compound, case, theory, result
the gas-phase protolysis Pt(CH3)2(cod) + PH3 → Pt(CH3)(PH2)(cod) + CH4, "cod: 1,5-cyclooctadiene", ωB97X-D3(BJ), "TS entropy at 298 K and 1 bar relative to separated reactants (singlet pathway, step 2 of 2) -161.6 J/(mol K); zero-point correction to the barrier measured from the separated reactants for step 2 of 2 on the singlet pathway 8.7 kJ mol⁻¹"
ligand-exchange pathway from GaH(CH3)2 + AlH3 to GaH2(CH3) + AlH2(CH3) in the gas phase, -, ωB97X-D3(BJ), "TS entropy at 298 K and 1 bar relative to separated reactants (singlet pathway, step 2 of 2) -152.2 J/(mol K); zero-point correction to the barrier measured from the separated reactants for step 2 of 2 on the singlet pathway 11.9 kJ mol⁻¹"
bimolecular gas-phase addition step BCl3 + VOCl3 → V(BCl2O)Cl4, -, ωB97X-D3(BJ), "TS entropy at 298 K and 1 bar relative to separated reactants (singlet pathway, step 1 of 2) -182.1 J/(mol K); zero-point correction to the barrier measured from the separated reactants for step 1 of 2 on the singlet pathway 3.7 kJ mol⁻¹"